compound, symmetry, case, method, remark, result
chalcopyrite magnesium silicon arsenide, -, point defect Nd_Mg, r²SCAN with HSE06 band edges, -, unpaired electrons outside 4f shells (charge +1) 0.00; unpaired electrons outside 4f shells (charge 0) 1
Cs3Tb2DyS6, C2/m, point defect V_Dy, r²SCAN+rVV10 with HSE06 band edges, further charges may be stable, unpaired electrons outside 4f shells (charge +3) 0.00; unpaired electrons outside 4f shells (charge +1) 0.00; unpaired electrons outside 4f shells (charge -2) 1; unpaired electrons outside 4f shells (charge -3) 0.00
Pr4Ga2O9, P21/c, "Zr on Pr's site, site 4e at 0.47 0.59 0.19", r²SCAN with HSE06 band edges, -, unpaired electrons outside 4f shells (charge +1) 0.00; unpaired electrons outside 4f shells (charge 0) 1
pyrochlore thulium dititanate, -, point defect V_Tm, r²SCAN with HSE06 band edges, further charges may be stable, unpaired electrons outside 4f shells (charge +3) 0.00; unpaired electrons outside 4f shells (charge +2) 1; unpaired electrons outside 4f shells (charge -3) 0.00
Rb2TbScTe4, P2/m, point defect Ce_Tb, r²SCAN+rVV10 with HSE06 band edges, -, unpaired electrons outside 4f shells (charge +1) 0.00; unpaired electrons outside 4f shells (charge 0) 1
Na3Tm2InSe6, C2/m, point defect Mg_Tm, r²SCAN+rVV10 with HSE06 band edges, further charges may be stable, unpaired electrons outside 4f shells (charge 0) 1; unpaired electrons outside 4f shells (charge -1) 0.00
Na5Nd4Si4O16F, I-4, point defect Zr_Nd, r²SCAN with HSE06 band edges, further charges may be stable, unpaired electrons outside 4f shells (charge +1) 0.00; unpaired electrons outside 4f shells (charge 0) 1
Bi2TeO6, P21/c, Gd on Bi's site, r²SCAN with HSE06 band edges, -, unpaired electrons outside 4f shells (charge +1) 1; unpaired electrons outside 4f shells (charge 0) 0.00; unpaired electrons outside 4f shells (charge -2) 0.00
Dy2O3 (dysprosium(III) oxide), P-3m1, point defect Dy_i, r²SCAN with HSE06 band edges, -, unpaired electrons outside 4f shells (charge +3) 0.00; unpaired electrons outside 4f shells (charge +2) 1; unpaired electrons outside 4f shells (charge +1) 2; unpaired electrons outside 4f shells (charge 0) 1; unpaired electrons outside 4f shells (charge -1) 0.00
NaSmSe2, R-3m, point defect Na_Sm, r²SCAN+rVV10 with HSE06 band edges, further charges may be stable, unpaired electrons outside 4f shells (charge 0) 0.00; unpaired electrons outside 4f shells (charge -1) 1; unpaired electrons outside 4f shells (charge -2) 0.00
Rb2CdCl4 (rubidium tetrachlorocadmate), I4/mmm, point defect Tm_Cd, r²SCAN+rVV10 with HSE06 band edges, further charges may be stable, unpaired electrons outside 4f shells (charge +1) 0.00; unpaired electrons outside 4f shells (charge 0) 1
Ba3SiO5 (tribarium silicate), I4/mcm, "point defect Ho_Ba, site 8h at 0.18 0.68 0", r²SCAN with HSE06 band edges, further charges may be stable, unpaired electrons outside 4f shells (charge +1) 0.00; unpaired electrons outside 4f shells (charge 0) 1